Calculated properties

* CuNi2Sc6 (Immm): r2SCAN meta-GGA total magnetic moment per atom 0.0 μB per atom
* Br7Ce2Na2 (Imm2): r2SCAN+U E_f -2.0 eV/atom
* Bi2La4SbTe (P2/m): r2SCAN+rVV10 elastic stiffness C44 48.4 GPa, elastic stiffness C55 48.2 GPa, elastic stiffness C66 33.7 GPa, elastic stiffness C15 -21.0 GPa, elastic stiffness C25 20.6 GPa, elastic stiffness C35 -0.2 GPa
* Al4AuSc5 (P4/mmm): r2SCAN meta-GGA perceptual lightness L* 80, a* (CIELAB colour) 0.00, color parameter b* 3, chroma C* 3